DFT results

Crystal  Space group  System  Functional  Remark  Lattice contribution to the thermal conductivity at 200 K [W/(m K)]  Lattice contribution to the thermal conductivity at 400 K [W/(m K)]  Lattice contribution to the thermal conductivity at 600 K [W/(m K)]
zinc-blende indium phosphide  -  O$_{\mathrm{P}}$, 1×10²⁰ cm⁻³ of defects in the -1 charge state, neglecting phonon-carrier scattering  HSE06 (partly with r2SCAN force constants) + T-matrix and Boltzmann transport  the same calculation in r2SCAN missed its lab check on dopants that give free carriers; the defect's scattering is probably a little low; from a small supercell, whose images affect the defect strongly  42.7  23.8  16.5
zinc-blende GeSi  F-43m  Nb on Si's site, ordered model, charge -1, 2 unpaired electrons, no free-carrier scattering, 1e20 defects/cm³  HSE06 (partly with r2SCAN force constants) + T-matrix and Boltzmann transport  the same calculation in r2SCAN missed its lab check on dopants that give free carriers; leaves out scattering by the defect's spin or reorientation; from a small supercell, whose images affect the defect strongly; the real, disordered material conducts heat much less well  58.8  34.6  26.2